Relaxed structures from a DFT study of a Si vacancy near the interface of Si2N2O on Si(001)

They can include metastable forms and reference structures, such as a clean host or a free molecule. Learned potentials proposed many of the starting structures, and made any amorphous part.

A periodic cell (H8N50O25Si160, charge -2), relaxed in r2SCAN:
243
Lattice="11.5491 0 0 0 11.5491 0 -0.0578 0.2343 28.0609" pbc="T T T"
O 7.346 7.485 0.09
N 11.333 0.229 0.158
N 3.508 3.331 0.356
Si 9.5 3.912 0.731
Si 6.542 11.489 0.674
Si 1.389 0.332 0.888
Si 5.107 3.698 0.933
Si 5.889 7.631 0.87
Si 1.375 7.766 0.916
Si 9.707 0.098 0.982
Si 10.489 7.804 1.002
Si 2.082 4.021 1.142
Si 1.916 9.809 2.042
Si 5.831 1.81 2.117
Si 9.642 5.866 2.096
Si 5.979 9.644 2.109
Si 5.605 5.71 2.202
Si 9.542 2.058 2.256
Si 9.774 9.677 2.257
Si 1.686 2.081 2.414
Si 1.943 5.977 2.372
Si 3.916 9.756 3.393
Si 3.824 1.915 3.498
Si 7.672 5.811 3.472
Si 7.647 1.984 3.606
Si 11.498 5.771 3.612
Si 7.811 9.614 3.586
Si 0.113 9.75 3.623
Si 3.845 5.926 3.707
Si 11.38 2.038 3.751
Si 3.856 0.044 4.904
Si 3.859 3.877 4.888
Si 7.706 3.928 4.922
Si 7.731 7.702 4.944
Si 0.017 7.766 4.927
Si 3.895 7.893 4.936
Si 7.733 11.578 4.935
Si -0.007 0.073 5.028
Si 11.506 3.941 5.064
Si 1.954 0.071 6.319
Si 5.79 0.057 6.276
Si 1.956 3.885 6.295
Si 5.775 3.928 6.27
Si 9.665 7.746 6.342
Si 1.948 7.782 6.293
Si 5.808 7.797 6.316
Si 9.583 3.924 6.369
Si 9.62 11.593 6.366
Si 5.799 2.003 7.637
Si 1.97 5.822 7.634
Si 1.964 1.992 7.686
Si 9.648 1.987 7.716
Si 5.777 5.836 7.656
Si 9.654 5.822 7.732
Si 1.931 9.695 7.68
Si 5.806 9.717 7.683
Si 9.646 9.683 7.734
Si 3.889 2.015 9.03
Si 7.707 2 9.035
Si 3.858 5.807 9.023
Si 7.701 5.828 9.044
Si 3.867 9.707 9.029
Si 0.05 1.994 9.074
Si 0.075 5.752 9.056
Si 0.05 9.726 9.102
Si 7.71 9.715 9.073
Si 0.031 7.713 10.339
Si 3.845 7.745 10.339
Si 3.877 0.1 10.385
Si 7.736 0.109 10.426
Si 3.853 3.914 10.44
Si 7.737 3.9 10.43
Si 7.667 7.757 10.381
Si 0.141 0.131 10.508
Si 0.146 3.853 10.535
Si 1.934 7.742 11.703
Si 5.732 7.716 11.728
Si 9.636 7.724 11.659
Si 5.785 0.129 11.751
Si 9.69 0.128 11.761
Si 5.792 3.862 11.766
Si 9.687 3.872 11.798
Si 2.106 0.283 11.932
Si 2.075 3.754 12.02
Si 1.929 9.739 12.925
Si 5.684 9.683 12.988
Si 9.642 9.663 12.962
Si 5.737 5.787 13.117
Si 1.952 5.852 13.104
Si 9.591 5.851 13.082
Si 5.514 2.002 13.19
Si 9.75 1.983 13.244
Si 2.734 1.949 13.906
Si 7.662 9.552 14.198
Si 0.026 9.833 14.277
Si -0.027 5.973 14.394
Si 3.751 9.668 14.352
Si 7.657 1.945 14.463
Si 3.84 5.767 14.531
Si 7.664 5.775 14.472
Si 0.206 2.026 14.733
Si 7.59 11.395 15.57
Si 3.763 7.773 15.702
Si 7.576 7.763 15.728
Si -0.019 7.995 15.656
Si 3.591 11.566 15.715
Si 3.611 3.869 15.932
Si 7.75 3.869 15.887
Si 0 4.174 15.866
Si 11.402 11.496 15.951
Si 5.687 10.776 16.768
Si 9.545 8.228 16.889
Si 5.602 8.214 17.037
Si 5.758 3.632 17.138
Si 1.847 7.867 17.082
Si 9.311 11.125 17.129
Si 1.794 11.085 17.221
Si 9.697 4.409 17.29
Si 1.805 4.667 17.312
O 9.252 1.02 17.971
N 1.669 6.325 18.045
N 1.894 9.437 17.99
N 9.07 9.596 18.041
N 6.019 2.19 18.229
H 10.044 3.367 18.285
Si 9.738 6.579 18.439
O 5.283 7.308 18.43
O 1.486 3.534 18.506
N 1.91 0.656 18.584
N 6.2 4.69 18.553
Si 6.097 0.491 18.657
N 8.231 7.153 19.081
Si 8.796 1.475 19.44
Si 1.703 2.207 19.387
Si 6.576 3.279 19.439
Si 5.445 5.988 19.377
Si 8.27 8.85 19.449
N 10.985 7.051 19.642
N 4.823 11.205 19.579
Si 3.284 0.344 19.683
Si 1.081 6.564 19.674
Si 1.635 9.457 19.679
N 7.451 0.481 19.83
N 8.177 3.032 19.926
H 7.885 6.671 19.904
O 6.788 9.385 19.924
N 3.337 2.048 19.968
N 4.056 5.156 19.99
O 0.057 9.667 20.035
O 10.064 1.19 20.42
N 2.073 7.916 20.355
Si 4.075 3.426 20.636
N 2.499 10.635 20.606
Si 10.817 8.407 20.705
Si 5.475 10.013 20.716
O 5.67 3.142 20.808
N 1.292 5.33 20.797
O 6.227 6.463 20.803
N 0.77 2.492 20.924
N 9.199 8.797 20.926
Si 2.956 5.483 21.24
N 4.699 8.592 21.427
Si 7.456 0.339 21.545
Si 10.8 2.084 21.557
Si 8.376 3.274 21.636
O 9.989 3.508 21.76
Si 1.305 3.904 21.767
Si 3.048 8.133 21.805
N 3.021 3.883 21.866
N 5.992 11.135 21.965
H 7.64 4.441 22.102
Si 5.883 7.447 22.075
O 11.493 8.201 22.18
Si 2.396 10.781 22.274
N 8.67 10.984 22.321
N 7.994 1.776 22.453
N 3.027 6.586 22.524
Si 8.654 9.298 22.46
N 7.146 8.466 22.73
O 1.045 11.421 22.839
O 3.583 11.719 22.759
N 2.566 9.262 22.988
Si 5.117 0.322 23.205
N 10.715 1.433 23.186
Si 9.096 0.729 23.377
N 5.147 2.034 23.367
H 6.02 2.544 23.357
N 0.778 4.258 23.436
N 5.364 6.384 23.453
H 6.757 8.798 23.614
Si 11.078 8.086 23.738
Si 0.777 1.097 23.864
O 7.933 6.064 23.858
N 10.517 6.507 23.942
N 9.708 9.137 23.903
N 2.176 2.125 23.952
Si 3.757 5.975 23.982
Si 3.854 2.605 24.282
N 3.478 4.314 24.434
Si 11.302 5.109 24.426
Si 6.51 5.978 24.601
Si 2.179 9.368 24.642
Si 1.871 3.677 24.659
Si 9.193 5.949 24.82
N 0.859 8.226 24.847
N 5.412 11.363 24.807
N 8.506 11.587 24.893
N 9.856 4.362 25.022
H 1.765 10.703 24.959
H 5.232 10.416 25.112
O 6.541 4.484 25.235
Si 9.187 10.052 25.264
O 0.538 0.729 25.43
N 3.197 6.787 25.407
O 3.446 9.3 25.737
O 6.419 7.132 25.759
N 0.655 5.542 25.877
Si 1.498 6.993 25.873
N 4.117 2.076 25.955
Si 5.412 0.98 26.062
N 6.855 1.967 26.145
O 8.062 9.208 26.102
O 8.899 6.698 26.235
N 9.783 1.75 26.329
N 1.628 3.248 26.334
O 10.394 10.502 26.272
Si 8.249 0.991 26.364
Si 10.966 0.486 26.536
Si 9.753 3.444 26.452
Si 6.871 3.634 26.604
Si 7.684 7.721 26.593
Si 3.543 7.946 26.649
Si 2.94 2.439 27.138
Si 0.795 4.427 27.259
N 8.364 3.892 27.375
N 1.982 7.677 27.391
O 5.448 11.665 27.456
O 5.778 4.244 27.586
H 10.029 8.176 27.649
N 10.786 3.988 27.697
O 4.705 8.02 27.738
O 2.406 1.016 27.776
N 8.142 0.291 27.999

A periodic cell (H8N50O25Si160, charge -2), relaxed in r2SCAN:
243
Lattice="11.5491 0 0 0 11.5491 0 -0.0578 0.2343 28.0609" pbc="T T T"
O 7.347 7.472 0.102
N 11.319 0.224 0.169
N 3.494 3.326 0.361
Si 9.487 3.903 0.727
Si 6.528 11.479 0.677
Si 1.374 0.327 0.896
Si 5.093 3.69 0.93
Si 5.884 7.623 0.87
Si 1.36 7.76 0.916
Si 9.692 0.09 0.987
Si 10.473 7.798 0.998
Si 2.067 4.014 1.145
Si 1.891 9.801 2.045
Si 5.809 1.802 2.114
Si 9.617 5.859 2.086
Si 5.955 9.638 2.102
Si 5.579 5.702 2.192
Si 9.519 2.053 2.256
Si 9.75 9.667 2.253
Si 1.665 2.076 2.419
Si 1.916 5.97 2.372
Si 3.892 9.747 3.386
Si 3.801 1.907 3.495
Si 7.64 5.804 3.454
Si 7.62 1.979 3.6
Si 11.467 5.762 3.605
Si 7.78 9.61 3.572
Si 0.083 9.737 3.622
Si 3.821 5.918 3.698
Si 11.353 2.03 3.75
Si 3.829 3.871 4.881
Si 7.669 3.927 4.908
Si 7.68 7.696 4.917
Si 11.524 7.752 4.923
Si 3.861 7.885 4.925
Si 3.823 11.582 4.896
Si 7.694 11.57 4.92
Si 11.503 0.062 5.023
Si 11.469 3.935 5.059
Si 1.918 0.057 6.306
Si 1.921 3.881 6.282
Si 5.741 3.926 6.261
Si 9.597 7.737 6.309
Si 1.914 7.771 6.277
Si 5.769 7.791 6.305
Si 5.754 11.597 6.267
Si 9.537 3.925 6.355
Si 9.571 11.581 6.351
Si 5.759 1.996 7.621
Si 1.931 5.816 7.622
Si 5.736 5.833 7.648
Si 1.919 1.982 7.663
Si 9.577 1.982 7.685
Si 9.574 5.832 7.707
Si 1.89 9.68 7.665
Si 5.764 9.707 7.673
Si 9.579 9.659 7.702
Si 3.845 2.007 9.005
Si 7.652 1.986 9.035
Si 11.528 1.99 9.014
Si 0 5.802 8.993
Si 3.821 5.808 9.016
Si -0.017 9.694 9.048
Si 3.825 9.692 9.019
Si 7.639 5.802 9.058
Si 7.66 9.691 9.069
Si 0.012 7.721 10.345
Si 3.824 7.739 10.345
Si 0.02 0.098 10.407
Si 3.84 0.093 10.36
Si 7.672 0.088 10.418
Si -0.019 3.9 10.402
Si 3.811 3.903 10.414
Si 7.634 7.735 10.387
Si 7.624 3.865 10.459
Si 9.626 0.104 11.745
Si 5.707 7.664 11.743
Si 9.614 7.71 11.657
Si 1.927 7.789 11.726
Si 1.964 0.247 11.773
Si 5.683 3.765 11.846
Si 1.882 3.907 11.8
Si 9.602 3.86 11.78
Si 5.732 11.631 11.759
Si 5.687 9.634 12.992
Si 9.638 9.646 12.961
Si 1.955 9.794 12.974
Si 5.701 5.73 13.14
Si 9.571 5.83 13.073
Si 1.929 5.878 13.113
Si 9.663 1.964 13.226
Si 5.424 1.858 13.296
Si 2.211 2.111 13.301
Si 7.67 9.511 14.207
Si 0.029 9.837 14.279
Si 11.499 5.98 14.396
Si 3.804 9.757 14.403
Si 7.612 1.885 14.488
Si 7.658 5.721 14.466
Si 3.814 5.722 14.564
Si 0.114 2.059 14.656
Si 7.654 11.334 15.6
Si 7.604 7.7 15.723
Si 3.787 7.785 15.698
Si 0.001 8.001 15.662
Si 7.761 3.826 15.896
Si 0.041 4.182 15.863
Si 11.502 11.52 15.929
Si 3.944 11.584 15.88
Si 3.651 3.86 16.06
Si 9.568 8.207 16.892
Si 5.845 10.614 16.903
Si 1.879 7.88 17.088
Si 5.659 8.133 17.056
Si 9.398 11.112 17.14
Si 5.791 3.629 17.189
Si 1.927 11.126 17.21
Si 9.722 4.389 17.285
Si 1.845 4.679 17.348
O 9.294 0.991 17.997
N 1.932 9.46 17.983
N 9.114 9.581 18.043
N 1.68 6.342 18.06
N 6.061 2.159 18.257
H 10.068 3.346 18.28
Si 9.765 6.565 18.449
O 5.314 7.249 18.445
O 1.487 3.544 18.533
N 1.945 0.667 18.595
N 6.267 4.66 18.607
Si 6.153 0.461 18.696
N 8.257 7.15 19.084
Si 1.733 2.213 19.401
Si 5.491 5.951 19.411
Si 8.841 1.446 19.47
Si 6.619 3.239 19.476
Si 8.297 8.846 19.457
N 4.853 11.204 19.61
Si 3.316 0.349 19.701
Si 1.101 6.57 19.688
N 11.001 7.04 19.66
Si 1.655 9.467 19.674
N 7.496 0.46 19.87
H 7.906 6.67 19.907
O 6.815 9.371 19.948
N 3.365 2.051 19.986
N 8.222 3.002 19.954
N 4.096 5.135 20.017
O 0.075 9.661 20.029
O 10.108 1.165 20.449
N 2.091 7.924 20.36
N 2.514 10.639 20.611
Si 4.111 3.414 20.668
Si 10.838 8.405 20.712
Si 5.504 10.005 20.738
O 5.704 3.112 20.842
N 1.323 5.328 20.803
O 6.263 6.455 20.83
N 0.799 2.487 20.942
N 9.22 8.795 20.937
Si 2.985 5.475 21.252
N 4.72 8.585 21.44
Si 7.484 0.33 21.579
Si 10.835 2.072 21.582
Si 8.411 3.259 21.66
O 10.023 3.494 21.785
Si 1.328 3.903 21.777
Si 3.065 8.132 21.81
N 3.044 3.878 21.888
N 6.02 11.125 21.992
H 7.674 4.431 22.113
Si 5.903 7.442 22.092
O -0.037 8.204 22.189
Si 2.412 10.78 22.278
N 8.7 10.975 22.344
N 8.02 1.769 22.486
N 3.041 6.585 22.531
Si 8.673 9.29 22.472
N 7.164 8.462 22.747
O 3.6 11.723 22.749
O 1.062 11.415 22.854
N 2.585 9.262 22.996
Si 5.128 0.315 23.217
N 10.738 1.425 23.213
Si 9.121 0.72 23.402
N 5.164 2.027 23.392
H 6.036 2.538 23.378
N 0.795 4.257 23.445
N 5.372 6.38 23.467
H 6.775 8.802 23.627
Si 11.089 8.076 23.745
Si 0.796 1.085 23.886
O 7.938 6.052 23.868
N 10.525 6.497 23.942
N 9.72 9.123 23.918
N 2.19 2.117 23.967
Si 3.765 5.972 23.991
Si 3.865 2.602 24.297
Si 11.31 5.1 24.43
N 3.488 4.311 24.451
Si 6.516 5.963 24.611
Si 2.186 9.362 24.645
Si 1.882 3.67 24.666
Si 9.201 5.941 24.824
N 5.403 11.35 24.819
N 0.869 8.218 24.851
N 8.51 11.569 24.907
N 9.863 4.352 25.023
H 1.768 10.694 24.968
H 5.214 10.404 25.123
O 6.539 4.466 25.234
Si 9.193 10.036 25.277
N 3.199 6.78 25.417
O 0.549 0.72 25.453
O 3.449 9.295 25.743
O 6.426 7.109 25.777
N 0.65 5.541 25.888
Si 1.5 6.986 25.88
N 4.115 2.069 25.971
Si 5.405 0.968 26.07
O 8.066 9.192 26.113
N 6.85 1.951 26.151
O 8.908 6.684 26.242
N 9.779 1.738 26.333
N 1.622 3.243 26.338
O 10.4 10.489 26.284
Si 8.245 0.977 26.371
Si 10.964 0.477 26.545
Si 9.75 3.433 26.451
Si 6.864 3.618 26.604
Si 7.691 7.704 26.604
Si 3.542 7.941 26.654
Si 2.93 2.431 27.145
Si 0.786 4.421 27.263
N 8.359 3.882 27.37
N 1.981 7.673 27.397
O 5.434 11.652 27.462
O 5.771 4.229 27.586
H 10.017 8.173 27.645
N 10.778 3.977 27.701
O 4.709 8.021 27.735
O 2.394 1.01 27.787
N 8.13 0.28 28.006

A periodic cell (H8N50O25Si160, charge -1, net moment 1 μB), relaxed in r2SCAN:
243
Lattice="11.5491 0 0 0 11.5491 0 -0.0578 0.2343 28.0609" pbc="T T T"
O 7.355 7.475 0.103
N 11.325 0.233 0.167
N 3.501 3.332 0.358
Si 9.493 3.911 0.72
Si 6.536 11.486 0.671
Si 1.381 0.334 0.89
Si 5.1 3.698 0.922
Si 5.891 7.628 0.866
Si 1.367 7.768 0.91
Si 9.699 0.098 0.982
Si 10.48 7.805 0.99
Si 2.075 4.022 1.139
Si 1.901 9.809 2.035
Si 5.817 1.809 2.104
Si 9.626 5.867 2.077
Si 5.963 9.644 2.094
Si 9.527 2.061 2.249
Si 5.587 5.706 2.185
Si 9.759 9.673 2.246
Si 1.674 2.084 2.411
Si 1.927 5.978 2.363
Si 7.647 5.809 3.442
Si 3.901 9.755 3.376
Si 3.81 1.914 3.484
Si 7.627 1.986 3.59
Si 11.479 5.768 3.592
Si 7.788 9.616 3.564
Si 0.096 9.746 3.61
Si 11.362 2.037 3.74
Si 3.83 5.924 3.69
Si 3.834 0.041 4.884
Si 3.838 3.877 4.87
Si 7.677 3.934 4.895
Si 7.686 7.699 4.903
Si -0.007 7.76 4.904
Si 3.872 7.893 4.912
Si 7.703 11.576 4.908
Si 11.516 0.07 5.011
Si 11.481 3.943 5.046
Si 5.75 3.934 6.249
Si 1.93 0.064 6.294
Si 5.764 0.055 6.255
Si 1.932 3.889 6.27
Si 9.548 3.932 6.336
Si 9.613 7.741 6.277
Si 1.928 7.779 6.265
Si 5.776 7.797 6.294
Si 9.583 11.588 6.334
Si 5.771 2.004 7.607
Si 1.945 5.823 7.609
Si 5.745 5.84 7.635
Si 1.929 1.99 7.65
Si 9.59 1.99 7.665
Si 9.597 5.843 7.68
Si 1.904 9.688 7.652
Si 5.772 9.714 7.661
Si 9.588 9.656 7.67
Si -0.011 1.994 8.999
Si 3.856 2.015 8.99
Si 7.667 1.999 9.015
Si 0.015 5.801 8.978
Si 3.831 5.815 9.009
Si 7.664 5.832 9.022
Si -0.015 9.68 9.016
Si 3.837 9.7 9.013
Si 7.677 9.694 9.041
Si 0.015 7.717 10.327
Si 3.831 7.746 10.337
Si 3.847 0.11 10.352
Si 7.695 0.091 10.382
Si 0.004 3.9 10.393
Si 3.826 3.902 10.407
Si 7.678 3.901 10.407
Si 7.646 7.75 10.37
Si -0.003 11.632 10.361
Si 9.622 7.719 11.642
Si 9.631 0.102 11.732
Si 1.931 0.176 11.722
Si 5.719 7.694 11.727
Si 1.927 7.758 11.706
Si 5.76 11.628 11.725
Si 1.907 3.9 11.811
Si 5.743 3.868 11.78
Si 9.626 3.886 11.767
Si 9.636 9.65 12.951
Si 5.697 9.657 12.988
Si 1.927 9.753 12.955
Si 5.78 1.951 13.142
Si 5.722 5.78 13.144
Si 1.942 5.868 13.124
Si 9.583 5.85 13.067
Si 1.96 2.011 13.233
Si 9.693 1.979 13.191
Si 7.674 9.529 14.206
Si 0.016 9.829 14.278
Si 11.506 5.983 14.394
Si 3.783 9.729 14.359
Si 7.722 1.924 14.526
Si 7.676 5.754 14.468
Si 3.834 5.734 14.568
Si 0.047 2.056 14.7
Si 7.658 11.354 15.595
Si 7.606 7.729 15.73
Si 3.779 7.794 15.704
Si -0.006 7.999 15.666
Si 7.784 3.875 15.915
Si 0.045 4.198 15.874
Si 3.834 11.462 15.921
Si 11.463 11.502 15.937
Si 3.708 3.91 16.098
Si 9.566 8.218 16.903
Si 5.845 10.666 16.9
Si 1.865 7.882 17.095
Si 5.652 8.158 17.055
Si 5.817 3.671 17.209
Si 1.853 11.117 17.25
Si 9.377 11.119 17.156
Si 9.738 4.409 17.305
Si 1.858 4.685 17.355
O 9.292 1.006 17.999
N 1.901 9.459 17.993
N 9.108 9.59 18.05
N 1.677 6.348 18.06
N 6.071 2.19 18.261
H 10.073 3.354 18.286
O 5.317 7.27 18.438
O 1.488 3.549 18.527
Si 9.768 6.578 18.462
N 1.927 0.673 18.606
N 6.294 4.691 18.621
Si 6.149 0.496 18.712
N 8.256 7.158 19.087
Si 1.728 2.225 19.411
Si 5.497 5.974 19.417
Si 8.846 1.461 19.477
Si 6.633 3.264 19.489
Si 8.295 8.852 19.469
N 4.851 11.219 19.605
Si 3.311 0.357 19.707
Si 1.102 6.577 19.696
N 11.003 7.051 19.664
Si 1.647 9.47 19.691
N 7.497 0.477 19.87
H 7.907 6.676 19.91
O 6.811 9.386 19.935
N 3.368 2.061 19.974
N 8.234 3.017 19.961
N 4.102 5.147 20.01
O 0.068 9.67 20.038
O 10.116 1.175 20.447
N 2.092 7.93 20.362
N 2.514 10.645 20.612
Si 4.115 3.423 20.664
Si 10.835 8.413 20.724
Si 5.504 10.016 20.74
O 5.708 3.126 20.843
N 1.329 5.332 20.801
O 6.265 6.477 20.832
N 0.803 2.495 20.943
N 9.215 8.797 20.945
Si 2.991 5.482 21.25
N 4.721 8.597 21.438
Si 7.488 0.341 21.583
Si 10.84 2.078 21.587
Si 8.421 3.271 21.671
O 10.033 3.503 21.788
Si 1.334 3.911 21.782
Si 3.068 8.139 21.815
N 3.051 3.885 21.882
N 6.022 11.138 21.986
H 7.682 4.443 22.118
Si 5.903 7.457 22.101
O -0.033 8.212 22.193
Si 2.415 10.788 22.282
N 8.706 10.984 22.341
N 8.028 1.777 22.487
N 3.047 6.591 22.528
Si 8.674 9.3 22.481
O 3.605 11.736 22.737
N 7.159 8.482 22.752
O 1.066 11.424 22.852
N 2.589 9.27 22.997
Si 5.131 0.327 23.215
N 10.744 1.431 23.214
Si 9.128 0.726 23.405
N 5.169 2.038 23.386
H 6.043 2.544 23.393
N 0.8 4.265 23.442
N 5.376 6.391 23.467
H 6.765 8.832 23.626
Si 11.092 8.084 23.75
Si 0.802 1.093 23.888
O 7.943 6.066 23.864
N 10.529 6.505 23.94
N 9.723 9.13 23.921
N 2.195 2.126 23.963
Si 3.77 5.979 23.993
Si 3.871 2.611 24.296
N 3.493 4.318 24.447
Si 11.314 5.108 24.427
Si 6.522 5.973 24.609
Si 2.19 9.371 24.649
Si 1.887 3.679 24.667
Si 9.205 5.949 24.821
N 5.405 11.357 24.814
N 0.873 8.227 24.853
N 8.514 11.575 24.906
N 9.867 4.359 25.018
H 1.776 10.705 24.967
H 5.213 10.411 25.119
O 6.548 4.473 25.227
Si 9.197 10.043 25.281
N 3.204 6.789 25.414
O 0.557 0.727 25.453
O 3.454 9.303 25.744
O 6.431 7.116 25.776
N 0.658 5.545 25.883
Si 1.506 6.992 25.878
N 4.122 2.077 25.967
Si 5.411 0.974 26.067
N 6.855 1.958 26.147
O 8.071 9.199 26.117
O 8.913 6.691 26.24
N 9.785 1.745 26.328
N 1.628 3.248 26.336
O 10.406 10.497 26.284
Si 8.25 0.985 26.368
Si 9.755 3.439 26.446
Si 10.97 0.484 26.543
Si 6.87 3.626 26.598
Si 7.696 7.71 26.604
Si 3.548 7.948 26.652
Si 2.937 2.437 27.141
Si 0.792 4.427 27.259
N 8.364 3.888 27.366
N 1.987 7.678 27.395
O 5.441 11.656 27.457
O 5.776 4.239 27.578
H 10.025 8.18 27.637
N 10.783 3.984 27.696
O 4.714 8.024 27.734
O 2.402 1.015 27.783
N 8.137 0.288 28.003

A periodic cell (H8N50O25Si160, charge -1, net moment 1 μB), relaxed in r2SCAN:
243
Lattice="11.5491 0 0 0 11.5491 0 -0.0578 0.2343 28.0609" pbc="T T T"
O 7.348 7.463 0.108
N 11.32 0.223 0.173
N 3.495 3.323 0.362
Si 9.487 3.902 0.727
Si 6.529 11.475 0.679
Si 1.377 0.323 0.897
Si 5.095 3.689 0.927
Si 5.884 7.619 0.872
Si 1.361 7.758 0.916
Si 9.694 0.088 0.99
Si 10.475 7.795 0.995
Si 2.07 4.012 1.146
Si 1.897 9.799 2.041
Si 5.812 1.801 2.109
Si 9.62 5.858 2.083
Si 5.958 9.634 2.101
Si 5.581 5.697 2.191
Si 9.523 2.052 2.255
Si 9.754 9.663 2.252
Si 1.669 2.074 2.416
Si 1.921 5.969 2.369
Si 7.643 5.801 3.449
Si 3.896 9.746 3.382
Si 3.806 1.906 3.49
Si 7.623 1.978 3.595
Si 11.473 5.76 3.599
Si 7.784 9.606 3.57
Si 0.091 9.737 3.615
Si 11.358 2.029 3.746
Si 3.824 5.916 3.696
Si 3.834 3.869 4.875
Si 7.673 3.925 4.901
Si 7.684 7.691 4.911
Si 11.537 7.752 4.911
Si 3.868 7.885 4.918
Si 3.83 11.582 4.889
Si 7.699 11.568 4.913
Si 11.513 0.062 5.015
Si 11.477 3.934 5.052
Si 1.927 0.058 6.298
Si 1.929 3.88 6.276
Si 5.746 3.925 6.254
Si 9.544 3.923 6.342
Si 9.61 7.735 6.288
Si 1.924 7.771 6.272
Si 5.774 7.789 6.3
Si 5.76 11.597 6.26
Si 9.58 11.582 6.338
Si 5.766 1.996 7.613
Si 1.942 5.815 7.614
Si 5.742 5.831 7.64
Si 1.928 1.982 7.656
Si 9.586 1.981 7.671
Si 9.593 5.833 7.686
Si 1.901 9.682 7.657
Si 5.77 9.708 7.665
Si 9.585 9.655 7.678
Si -0.013 1.986 9.003
Si 3.853 2.007 8.998
Si 7.664 1.991 9.019
Si 0.013 5.787 8.984
Si 3.828 5.803 9.013
Si 7.661 5.819 9.027
Si -0.017 9.681 9.023
Si 3.834 9.698 9.017
Si 7.672 9.699 9.049
Si 0.008 7.711 10.323
Si 3.829 7.739 10.332
Si 3.851 0.102 10.362
Si 7.676 0.092 10.399
Si 0.009 3.887 10.402
Si 3.829 3.895 10.414
Si 7.665 3.89 10.415
Si 7.647 7.746 10.362
Si 0.001 11.63 10.375
Si 9.618 7.714 11.643
Si 9.625 0.103 11.732
Si 1.937 0.191 11.733
Si 5.721 7.697 11.716
Si 1.921 7.754 11.697
Si 5.75 0.124 11.757
Si 5.741 3.816 11.794
Si 1.911 3.856 11.82
Si 9.621 3.869 11.764
Si 9.629 9.648 12.949
Si 1.915 9.751 12.943
Si 5.701 9.665 12.972
Si 5.741 5.767 13.105
Si 9.578 5.837 13.061
Si 1.914 5.851 13.097
Si 5.581 1.956 13.249
Si 9.674 1.971 13.203
Si 2.076 1.995 13.289
Si 7.667 9.525 14.206
Si 3.78 9.71 14.333
Si 0.009 9.825 14.275
Si 11.498 5.976 14.393
Si 7.669 1.915 14.473
Si 7.671 5.747 14.463
Si 3.836 5.782 14.495
Si 0.061 2.038 14.662
Si 7.654 11.361 15.584
Si 7.603 7.721 15.725
Si 3.768 7.798 15.717
Si -0.021 7.994 15.659
Si 7.799 3.849 15.884
Si 0.022 4.174 15.856
Si 3.819 11.388 15.941
Si 11.451 11.504 15.929
Si 3.775 4.159 16.198
Si 9.557 8.212 16.905
Si 5.86 10.652 16.902
Si 1.838 7.877 17.094
Si 5.655 8.145 17.058
Si 5.879 3.657 17.224
Si 9.368 11.116 17.152
Si 9.728 4.401 17.303
Si 1.824 11.102 17.257
Si 1.788 4.691 17.367
O 9.284 0.997 18.006
N 1.877 9.445 18
N 1.644 6.342 18.064
N 9.097 9.585 18.05
N 6.073 2.18 18.268
H 10.062 3.345 18.285
O 5.314 7.251 18.439
O 1.486 3.529 18.52
Si 9.757 6.573 18.464
N 1.918 0.661 18.609
N 6.305 4.678 18.634
Si 6.148 0.479 18.718
N 8.246 7.152 19.091
Si 1.718 2.21 19.417
Si 5.497 5.962 19.425
Si 8.843 1.447 19.485
Si 6.631 3.248 19.508
Si 8.287 8.848 19.471
N 4.844 11.209 19.609
Si 3.303 0.344 19.709
Si 1.086 6.571 19.709
N 10.988 7.043 19.675
Si 1.634 9.459 19.699
N 7.491 0.467 19.879
H 7.902 6.674 19.918
O 6.801 9.377 19.938
N 3.36 2.049 19.973
N 8.232 3.003 19.974
N 4.099 5.132 20.008
O 0.057 9.663 20.05
N 2.083 7.919 20.367
O 10.113 1.16 20.455
N 2.506 10.633 20.616
Si 4.107 3.409 20.667
Si 10.821 8.406 20.733
Si 5.497 10.006 20.746
N 1.323 5.318 20.8
O 6.26 6.465 20.839
N 0.797 2.485 20.946
O 5.699 3.11 20.852
N 9.203 8.791 20.95
Si 2.986 5.47 21.249
N 4.714 8.586 21.441
Si 7.481 0.331 21.593
Si 10.835 2.063 21.595
Si 8.42 3.259 21.684
O 10.031 3.49 21.796
Si 1.327 3.9 21.789
Si 3.062 8.128 21.82
N 3.044 3.875 21.883
N 6.014 11.128 21.992
H 7.68 4.433 22.127
Si 5.895 7.446 22.108
O -0.044 8.201 22.199
Si 2.409 10.776 22.287
N 8.698 10.975 22.35
N 8.022 1.767 22.497
N 3.042 6.578 22.528
Si 8.664 9.291 22.49
O 3.598 11.726 22.739
N 7.151 8.471 22.759
O 1.06 11.415 22.856
N 2.582 9.258 23.001
Si 5.123 0.317 23.222
N 10.738 1.419 23.222
Si 9.121 0.715 23.415
N 5.159 2.029 23.39
H 6.036 2.531 23.41
N 0.794 4.255 23.445
N 5.369 6.38 23.472
H 6.764 8.809 23.641
Si 11.083 8.074 23.757
Si 0.797 1.082 23.896
O 7.936 6.055 23.869
N 10.521 6.494 23.945
N 9.714 9.12 23.927
N 2.187 2.117 23.967
Si 3.763 5.968 23.997
Si 3.863 2.599 24.304
N 3.485 4.308 24.45
Si 11.306 5.097 24.431
Si 6.515 5.96 24.615
Si 1.879 3.67 24.674
Si 2.183 9.359 24.654
Si 9.198 5.936 24.827
N 5.398 11.347 24.819
N 0.866 8.216 24.857
N 8.506 11.563 24.914
N 9.86 4.347 25.022
H 1.77 10.694 24.968
H 5.212 10.401 25.124
O 6.541 4.46 25.229
Si 9.19 10.032 25.29
N 3.197 6.78 25.415
O 0.552 0.713 25.46
O 3.447 9.293 25.748
O 6.424 7.103 25.782
N 0.657 5.531 25.883
Si 1.5 6.98 25.882
N 4.115 2.067 25.973
Si 5.405 0.964 26.075
O 8.063 9.186 26.121
N 6.848 1.947 26.152
O 8.906 6.679 26.245
N 9.779 1.734 26.332
N 1.621 3.236 26.342
O 10.4 10.486 26.29
Si 8.244 0.975 26.377
Si 9.749 3.429 26.451
Si 10.965 0.473 26.551
Si 6.863 3.615 26.604
Si 7.689 7.697 26.611
Si 3.542 7.938 26.657
Si 2.931 2.426 27.149
Si 0.787 4.415 27.266
N 8.357 3.878 27.37
N 1.982 7.665 27.398
O 5.436 11.644 27.463
O 5.769 4.232 27.581
H 10.019 8.17 27.642
N 10.777 3.976 27.7
O 4.709 8.014 27.736
O 2.397 1.004 27.788
N 8.131 0.278 28.01
